Calculated properties

At the r2SCAN level, TiCa2O3 [P6_3/mmc] shows a bulk elastic modulus of 135 GPa.

At the r2SCAN+rVV10 level, PaYBa2O6 [Fm-3m] shows a bulk elastic modulus of 131 GPa.

At the r2SCAN+rVV10 level, Be3Ba4SiO6N2 [Pmna] shows a bulk elastic modulus of 110 GPa.

According to r2SCAN, Sn2Ta [Fddd] has a bulk elastic modulus of 112 GPa.

According to r2SCAN, Sc6NiS5 [C2/m] has a bulk elastic modulus of 90 GPa.

At the PBEsol level, CoNbGe [F-43m] shows a bulk elastic modulus of 198 GPa.

At the r2SCAN level, TaMg2Ag3O6 [P6_3/mcm] shows a bulk elastic modulus of 126 GPa.

At the r2SCAN+U level, V2BeO6 [P-1] shows a bulk elastic modulus of 19 GPa.

According to r2SCAN, Zn4MgO5 [I-4] has a bulk elastic modulus of 144 GPa.

According to r2SCAN, TaNaS2 [P-6m2] has a bulk elastic modulus of 87 GPa.

According to r2SCAN+U, FeNi14CaO16 [Cmmm] has a bulk elastic modulus of 200 GPa.

At the r2SCAN level, Rh4NbMg5 [Cmmm] shows a bulk elastic modulus of 95 GPa.